Crystal & Symmetry & Case & Functional & Remark & Result \\
\hline
InB2P2Sb & P3m1 & on the lattice of GaB2P2Sb & r2SCAN meta-GGA & - & mean nearest-neighbor separation 2.106 angstrom; average of the 4 shortest interatomic distances from the In site 2.390 angstrom \\
ordered Ba$_{0.2}$Sr$_{0.8}$O & C2/m & - & r2SCAN meta-GGA & - & volume 18 Å3/atom \\
Hf4 N3 & R$\bar{3}$m & -3% biaxial strain in the (0001) plane & DFT (PBEsol) & - & DOS within ~0.2 eV of E$_{F}$ 0.489 states/eV per atom; strain energy E$_{s}$ 37.91 meV atom⁻¹; half-trace of the in-plane stress tensor (compression negative) -15.89 GPa \\
Co1 Ni2 Zn1 & P4/mmm & - & r²SCAN+rVV10 & doubtful: it relaxed to a cell whose proportions differ from the given one's by over 8%; without LO-TO splitting & highest Γ-point phonon frequency 290 cm^-1 \\